Within PET-MAD-S 1.6 (machine-learned potential), CuGa$_2$S$_3$Br (space group Cm, #8) is found to have a formation energy of -0.82 eV per atom.

Sc$_3$InAl$_2$N$_6$ (space group Pmmm, #47) was studied in PET-MAD-S 1.6 (machine-learned potential), where its formation energy equals -1.47 eV per atom.

Within r²SCAN, Ir$_2$PtCu$_2$Al$_3$ (space group Cmm2, #35) is found to have a formation energy of -0.54 eV per atom.

Within LDA, W$_4$Rh (space group I4/mmm, #139) (remark: doubtful: it includes the strain energy of another functional's geometry) is found to have a formation energy of 0.20 eV per atom.

RbHgAuS2 (space group Cmme) was studied in MACE-MPA-0 (machine-learned potential), where its formation energy equals -0.50 eV per atom.

Within BEEF-vdW, GeInSbSe (space group P3m1, #156) is found to have a formation energy of -0.22 eV per atom.

Within RPA@r2SCAN, AgI$_3$ (space group R$\bar{3}$m, #166) is found to have a formation energy of -0.28 eV per atom.

Within LAK, Sr$_2$CdP$_2$ (space group Cmc2$_1$, #36) (remark: doubtful: it includes the strain energy of another functional's geometry) is found to have a formation energy of -1.04 eV per atom.